When Cl at a subsurface interstitial site of the Al/Ru-terminated RuAl(110) surface (1.3 Cl atoms/nm², lowest-energy site 2.15–4.3 Å below the surface) is calculated with BEEF-vdW on rescaled rev-vdW-DF2 geometries (remark: the same calculation in rev-vdW-DF2 missed its lab check on pure metals; metastable, as a structure with a displaced host atom lies lower), the absorption energy E_abs of Cl referenced to HCl(g) − 1/2 H2(g) (negative when exothermic) is 5.14 eV and the energy with respect to surface-adsorbed Cl is 6.38 eV.

We ran rev-vdW-DF2 on sub-surface interstitial B below Ni(100) in its ferromagnetic state (1.8 boron atoms per nm², in the most stable of the sites lying up to 2.15 Å under the surface) (remark: this method missed its lab check on pure metals; a host atom moved far off its site) and found that its absorption energy of B relative to BH3(g) − 3/2 H2(g) (negative = exothermic) is -1.45 eV and its energy with respect to surface-adsorbed B is 0.33 eV.

When interstitial fluorine in the subsurface region of stepped Ir(211) (1.4 F atoms/nm², lowest-energy site 2.15–4.3 Å below the surface) is calculated with BEEF-vdW on rescaled rev-vdW-DF2 geometries (remark: the same calculation in rev-vdW-DF2 missed its lab check on pure metals; metastable, as a structure with a displaced host atom lies over 1 eV lower), the absorption energy E_abs of F referenced to HF(g) − 1/2 H2(g) (negative when exothermic) is 6.51 eV and the energy with respect to surface-adsorbed F is 6.87 eV.

When subsurface interstitial F under the Mo/Si-terminated tetragonal MoSi2(110) surface (1.9 F atoms/nm², lowest-energy site 2.15–4.3 Å below the surface) is calculated with rev-vdW-DF2 (remark: this method missed its lab check on pure metals; metastable, as a structure with a displaced host atom lies over 1 eV lower), the absorption energy E_abs of F referenced to HF(g) − 1/2 H2(g) (negative when exothermic) is 4.34 eV and the energy with respect to surface-adsorbed F is 5.41 eV.

We ran r2SCAN+rVV10 on rescaled rev-vdW-DF2 geometries on interstitial Cl beneath the N-terminated (10-11) surface of ε-TaN (1.2 Cl atoms/nm², lowest-energy site 2.15–4.3 Å below the surface) (remark: the same calculation in rev-vdW-DF2 missed its lab check on pure metals; metastable, as a structure with a displaced host atom lies lower) and found that its absorption energy E_abs of Cl referenced to HCl(g) − 1/2 H2(g) (negative when exothermic) is 7.56 eV and its energy with respect to surface-adsorbed Cl is 10.18 eV.

When subsurface interstitial Si under the W(100) surface (1.2 Si atoms/nm², most stable site 2.15 to 4.3 Å deep) is calculated with RPBE on rescaled rev-vdW-DF2 geometries (remark: the same calculation in rev-vdW-DF2 missed its lab check on pure metals; metastable, as a structure with a displaced host atom lies over 1 eV lower), the absorption energy (Si taken from solid Si, negative if exothermic) is 6.88 eV and the energy with respect to surface-adsorbed Si is 9.00 eV.

When interstitial nitrogen just below the aluminum-terminated (100) surface of NiAl (1.5 N atoms/nm², lowest-energy site 2.15–4.3 Å below the surface) is calculated with rev-vdW-DF2 (remark: this method missed its lab check on pure metals; the clean slab may be magnetic), the absorption energy of N relative to NH3(g) − 3/2 H2(g) (negative = exothermic) is 2.02 eV.

When N at a subsurface interstitial site of the Si/Ti-terminated TiSi(210) surface (axes b < c < a, 1.0 N atoms/nm², most stable site 2.15 to 4.3 Å deep) is calculated with r2SCAN+rVV10 on rescaled rev-vdW-DF2 geometries (remark: the same calculation in rev-vdW-DF2 missed its lab check on pure metals), the absorption energy of N relative to NH3(g) − 3/2 H2(g) (negative = exothermic) is 1.02 eV and the energy with respect to surface-adsorbed N is 1.31 eV.

We ran BEEF-vdW on rescaled rev-vdW-DF2 geometries on interstitial carbon in the subsurface region of stepped Rh(211) (1.4 carbon atoms per nm², in the most stable of the sites lying up to 2.15 Å under the surface) (remark: the same calculation in rev-vdW-DF2 missed its lab check on pure metals) and found that its absorption energy (C referenced to gas-phase CH4 − 2 H2, negative = exothermic) is 1.71 eV and its energy with respect to surface-adsorbed C is 0.62 eV.

When interstitial F in the Mo(100) subsurface (1.3 F atoms/nm², lowest-energy site 2.15–4.3 Å below the surface) is calculated with RPBE on rescaled rev-vdW-DF2 geometries (remark: the same calculation in rev-vdW-DF2 missed its lab check on pure metals), the absorption energy E_abs of F referenced to HF(g) − 1/2 H2(g) (negative when exothermic) is 4.57 eV and the energy with respect to surface-adsorbed F is 6.01 eV.

When O at a subsurface interstitial position under TiN(100) (1.4 O atoms/nm², lowest-energy site 2.15–4.3 Å below the surface) is calculated with r2SCAN+rVV10 on rescaled rev-vdW-DF2 geometries (remark: the same calculation in rev-vdW-DF2 missed its lab check on pure metals), the energy change on absorbing O from H2O(g) and releasing H2(g) (negative if energetically favourable) is 3.99 eV and the energy with respect to surface-adsorbed O is 4.74 eV.

We ran r2SCAN+rVV10 on rescaled rev-vdW-DF2 geometries on interstitial sulfur just below the aluminum-terminated (110) surface of Al3Ta (1.4 S atoms/nm², lowest-energy site 2.15–5 Å below the surface) (remark: the same calculation in rev-vdW-DF2 missed its lab check on pure metals; metastable, as a structure with a displaced host atom lies over 1 eV lower) and found that its energy change on absorbing S from H2S(g) and releasing H2(g) (negative if energetically favourable) is 3.97 eV and its energy with respect to surface-adsorbed S is 5.90 eV.

When subsurface C interstitial in Al-terminated γ-TiAl(110) (indices of the four-atom cell, 1.5 C atoms/nm², most stable site 2.15 to 5 Å deep) is calculated with rev-vdW-DF2 (remark: this method missed its lab check on pure metals), the absorption energy (C referenced to gas-phase CH4 − 2 H2, negative = exothermic) is 0.46 eV and the energy with respect to surface-adsorbed C is -0.77 eV.

We ran BEEF-vdW on rescaled rev-vdW-DF2 geometries on subsurface interstitial O under the Si/Ti-terminated Ti5Si3(0001) surface (2.1 O atoms/nm², most stable site 2.15 to 4.3 Å deep) (remark: the same calculation in rev-vdW-DF2 missed its lab check on pure metals) and found that its energy change on absorbing O from H2O(g) and releasing H2(g) (negative if energetically favourable) is -3.22 eV and its energy with respect to surface-adsorbed O is -0.23 eV.